DFT results

## In2MoS2 (indium molybdenum sulfide) in R3m, no. 160
r2SCAN+rVV10 results
ρ: 5.96 g/cm^3
E_hull (compound itself excluded from the hull): 55 meV atom⁻¹
cohesive energy per atom: 4.03 eV/atom
total DOS at the Fermi energy: 0.27 per eV per atom

## LiSrBi2Br (lithium strontium bismuth bromide) in P4/nmm, no. 129
r2SCAN+rVV10 results
ρ: 5.35 g/cm^3
E_hull (compound itself excluded from the hull): 458 meV atom⁻¹
cohesive energy per atom: 2.70 eV/atom
total DOS at the Fermi energy: 0.47 per eV per atom